DFT results

r²SCAN+rVV10 predicts that SiH3Cl adsorbed on β-Si3N4(0001) with 6.0 NH2 and 6.0 NH per nm² (coverage 0.67 per nm², intact) has a minimum non-bonding separation of adsorbate Si from surface N of 2.79 Å, a largest Δd(Si-Cl) on adsorption of 0.048 Å and a largest Δd(Si-H) on adsorption of -0.019 Å.